Simulation summary

dangling bond on an O atom bonded to two Hf, near the interface between amorphous HfO2 and 1L WSe2, 1.2 Å into the amorphous HfO2 from interface 2, total charge 0, reaction: O-H + H′2 → O-H′ + HH′
functional: r2SCAN+rVV10 + transition-state theory with a kT/h prefactor
remark: one path at one site in one model; an end point may not be fully relaxed; more than one step, with one saddle converged; not checked against measurements
log10 of the zero-point-corrected forward rate per second (at 125 °C): 1.3
log10 of the zero-point-corrected forward rate per second (at 400 °C): 6.3
log10 of the zero-point-corrected reverse rate per second (at 125 °C): 1.3
log10 of the zero-point-corrected reverse rate per second (at 400 °C): 6.3

extra Fe atom in FSG dielectric (SiOF) (7% F), q = +1 e, averaged over the simulation cells
functional: HSE06 on r2SCAN geometries
remark: not checked against measurements; the glass is a bond-switching model
barrier to migrate 10 Å from its lowest site: 0.55 eV

OsAl (Pm-3m), Pt migration by the vacancy mechanism, on Al's site, paired with a vacancy of Al
functional: RPBE on r2SCAN geometries
remark: the same calculation in r2SCAN missed its lab check; a lower, disordered structure isn't counted; an upper bound
activation energy of diffusion at a fixed vacancy concentration: 3.32 eV

polar o-ZrO2 co-doped on the cation sublattice with Ba (6.25%) and Ta (12.5%), fully relaxed at zero stress, one Zr26Ta4Ba2O64 special quasirandom structure, uniform switching path that exchanges the polar and spacer layers
functional: PBEsol
remark: not checked against measurements
switching barrier: 35.2 meV per formula unit
energy of the reversed state relative to the start, with the dopants left in place: -6.7 meV per formula unit
spontaneous polarization (half the charge switched along c): 49.2 μC/cm²

amorphous InGaZnO_x (In/Ga/Zn molar ratio 4/1/1), Ga atom (bonded to 4 O; 3.82 Å from the defect) at an O vacancy (charge 0; the missing O was bonded to 2 In and 1 Ga; nearest metals Ga at 1.6 Å, In at 1.8 Å, In at 2.5 Å, In at 3.3 Å and In at 3.5 Å)
functional: r2SCAN
remark: not checked against measurements; a learned potential made the glass; with the core hole its sign may differ
initial-state Ga 1s binding-energy shift (relative to its element's mean in the defect-free film): -0.31 eV
initial-state Ga 1s binding-energy shift (relative to the same atom without the defect): 0.06 eV

rhombohedral perovskite lanthanum aluminate, point defect Vac_La, M_tot = 4 μ_B at q = +1, M_tot = 3 μ_B at q = 0
functional: HISS
remark: the spin is unsure; this method missed its lab check
transition level above valence band (+1/0): 0.71 eV
transition level below conduction band (+1/0): 5.45 eV

SnF4 in its bulk form (I4/mmm), etch reaction SnF4(s) + CH3SH(g) → SnF3(SCH3)(g) + HF(g)
functional: r2SCAN+rVV10
overall reaction energy per atom removed: 1.79 eV

zinc-blende GaAs (F-43m), Se on As's site next to a vacancy of Ga, charge 0, spin 1, about Cs symmetry, nucleus: Ga with 4 As at 2.44 to 2.47 Å, 2.44 Å from the atom with the most spin, mean of 2 alike
functional: PBEsol on HSE06 geometries
remark: the ground state is unsure; the isotropic part lacks core polarization
isotropic ⁶⁹Ga hyperfine coupling a: -11.0 MHz
axial ⁶⁹Ga hyperfine coupling b (A∥ = a + 2b): 1.85 MHz

tantalum nitride (P-6m2), point defect In_Ta, rich limits from the elemental reference phases or the onset of spontaneous vacancy formation, neglecting secondary compound phases
functional: r2SCAN
remark: not checked against measurements
solution energy (Ta-rich, In from bulk In): 5.32 eV
solution energy (N-rich, In from bulk In): 2.66 eV

OH-terminated a-Ta2O5 with 3.1 HCl/nm² adsorbed (rearranged structure), surface area of 1.27 nm² per cell
functional: RPBE//r2SCAN+rVV10
remark: one patch of a glass that a learned potential made; the starting surface has a lower form
shift of the vacuum level from the unmodified surface (against the potential deep in the slab): 1.14 eV

amorphous In-Ga-Zn oxide (In:Ga:Zn = 3:1:1), O atom (bonded to 1 In and 2 Ga at 1.88 to 2.15 Å), defect-free, quenched sample 6
functional: LAK on r2SCAN geometries
remark: such values missed their lab check; a learned potential made the glass; the sign means little, as η is near 1
quadrupole coupling C_Q of ¹⁷O: -4.39 MHz

monolayer SnSSe on monolayer ZrS2, Se-Sn-S from the bottom, in AbC AbC stacking, bottom-up stacking notation, uppercase anions, strained into a commensurate 1×1 cell
functional: r2SCAN+rVV10
remark: not checked against measurements
valence band maximum relative to the vacuum above (at Γ): -6.586 eV
share of the valence band maximum on layer 1 from the bottom: 1 %
share of the valence band maximum on layer 2 from the bottom: 99 %
conduction band minimum relative to the vacuum above (at M): -5.576 eV
share of the conduction band minimum on layer 1 from the bottom: 85 %
share of the conduction band minimum on layer 2 from the bottom: 15 %

gaseous Rh(SiHCl2)Cl2
functional: PBE0-D3(BJ)//ωB97X-D3(BJ)
remark: a ground state's spin is unsure
energy of the triplet relative to the singlet: -8.8 kJ/mol

sapphire (alumina), point defect W_Al, M_tot = 1 μ_B at q = +2, M_tot = 2 μ_B at q = +1
functional: r2SCAN
remark: a lower state was found; this method missed its lab check
transition level above valence band (+2/+1): 2.48 eV
transition level below conduction band (+2/+1): 4.67 eV

wurtzite indium nitride, point defect Nb_In
functional: r2SCAN
distance from the Nb atom to its nearest neighbour, N (charge +2): 1.97 Å
displacement of the Nb atom from the lattice site (charge +2): 0.00 Å

cubic indium oxide, nearest-neighbor H_i–O_i pair, total spin moment of 0 μB in the +1 charge state and 1 μB in the 0 charge state, with a metastable structure in the +1 charge state
functional: r2SCAN
remark: one charge is never the lowest (negative U); one vibration describes it poorly; from an extrapolated curve; such values missed their lab check
Huang Rhys factor (charge +1, from the geometry of charge 0): 36
Huang Rhys factor (charge 0, from the geometry of charge +1): 110

amorphous ternary oxide containing gallium and zinc in a mole ratio of 1 to 1, O atom (of a hydroxyl; neighbours Ga at 1.83 Å (which has 4 O), Ga at 1.92 Å (5 O); H at 1.013 Å; 1.01 Å from the defect) at interstitial H (charge +1; as a hydroxyl; nearest metals Zn at 2.5 Å, Ga at 2.5 Å, Ga at 2.5 Å, Ga at 2.6 Å and Zn at 2.8 Å)
functional: LAK with a full core hole on r2SCAN geometries
remark: such values missed their lab check; a learned potential made the glass; includes a lasting rearrangement of the glass
shift of the onset of the O K-edge absorption (relative to the same atom without the defect): 1.21 eV
shift of the centroid of the O K-edge absorption (relative to the same atom without the defect): 0.99 eV

atomic H adsorbed on Mo(321) precovered with 2.4 acac per nm², 1.67 nm² cell, acac: acetylacetonate
functional: RPBE//rev-vdW-DF2
remark: the same calculation in rev-vdW-DF2 missed its lab check on clean surfaces
formation energy (against H2(g)): -0.62 eV

bare Ga2O3(010) in its β phase, ordered monolayer of the alcohol C18H38O (R-OH → RO* + H*, R = octadecyl, H* on a surface anion), molecular coverage 4.37 nm⁻², 3 per periodic cell
functional: rev-vdW-DF2
remark: this kind of calculation missed its lab check; such tilts were far too large
mean tilt of the tails from the surface normal: 39.7 degrees

SiHI2 adsorbed on Si-terminated CoSi2(111) precovered with 2.7 Me-amd per nm², 1.49 nm² cell, Me-amd: N,N'-dimethylacetamidinate
functional: rev-vdW-DF2
remark: this method missed its lab check on clean surfaces; the layer rearranges into a higher form than its reference, and a lower one may exist; the layer has a lower arrangement that the search missed
formation energy (against HI(g), SiH4(g) and H2(g)): -2.46 eV

3C-silicon carbide (F-43m), nearest-neighbor N_C–H_i pair, 3C polytype, charge 0, C2v symmetry, local vibrational mode: the 4th highest of 4, in a phonon gap
functional: r2SCAN
share of the mode's kinetic energy (on the defect's N): 0.67
share of the mode's kinetic energy (on a Si 1.85 Å from the defect's N, the higher in share of 2 such): 0.08
share of the mode's kinetic energy (on a Si 1.85 Å from the defect's N, the lower in share of 2 such): 0.08
angle of the motion from a ⟨110⟩ direction (for the defect's N): 0 degrees

Al_i in amorphous Al2SiO5, net charge +1, Fermi energy at midgap, cell average over ground-state sites
functional: PBEsol on r2SCAN geometries
remark: not checked against measurements; a learned potential made the glass
solution energy (against bulk Al): -0.68 eV

Si3H8* → SiH3SiH2SiH2* + H* on NiSi(111) (Ni/Si-terminated) with 1.9 nm⁻² of preadsorbed N,N'-dimethylacetamidinate, 1.54 nm² cell, Me-amd: N,N'-dimethylacetamidinate
functional: r2SCAN+rVV10//rev-vdW-DF2
remark: the same calculation in rev-vdW-DF2 missed its lab check on clean surfaces' barriers; the layer rearranges into a higher form than its reference, and a lower one may exist; the search may have missed a lower arrangement of the layer; the saddle is mainly another motion than the bond's breaking; a reactant or product has no intact minimum; the clean surface's cell may differ in width; it binds differently on the clean surface
energy of the transition state less that on the clean surface, both relative to the gas: 0.77 eV

ScAl intermetallic (Pm-3m), isolated 0.24 nm thick (110) slab, 1 monolayer
functional: RPBE on rescaled r2SCAN geometries
remark: the relaxation wasn't fully converged
density of states at the Fermi level: 1.46 states/(eV atom)